Sr$_{2}$Pt$_{4}$Sb$_{3}$As in P$\bar{4}$m2 | r2SCAN meta-GGA | absolute value of the nuclear quadrupole coupling constant of arsenic: 68.6 MHz | highest pure quadrupole resonance frequency of arsenic: 34.3 MHz